Computed values

We ran r²SCAN on yttrium oxyorthogermanate (Y2GeO5) (P2_1/c) and found that its formation energy per atom is -3.18 eV per atom.
We ran r²SCAN on Na5NiO2S (P4/mmm) and found that its formation energy per atom is -1.24 eV per atom.
We ran r²SCAN on BiScS3 (R3c) and found that its formation energy per atom is -1.27 eV per atom.
When elpasolite Cs2KScCl6 is calculated with r²SCAN+rVV10, the formation energy per atom is -2.48 eV per atom.
We ran r²SCAN+rVV10 on Hf3ZrS8 (R-3m) and found that its formation energy per atom is -1.80 eV per atom.
When Ba3Cu2O5 (Immm) is calculated with r²SCAN, the formation energy per atom is -2.03 eV per atom.
We ran r²SCAN+U on Zr11VO24 (P1) and found that its formation energy per atom is -3.71 eV per atom.
We ran r²SCAN+rVV10 on AuInTe2 (I-42m) and found that its formation energy per atom is -0.28 eV per atom.
We ran r²SCAN on CuMg(SO4)2 (P21/c) and found that its formation energy per atom is -1.68 eV per atom.
We ran r²SCAN+U+rVV10 on AgCoF6 (P-1) and found that its formation energy per atom is -1.62 eV per atom.
We ran r²SCAN on CsPd2F5 (Imma) and found that its formation energy per atom is -1.88 eV per atom.
We ran r²SCAN on Cu2Cr3TaS8 (R-3m) and found that its formation energy per atom is -0.97 eV per atom.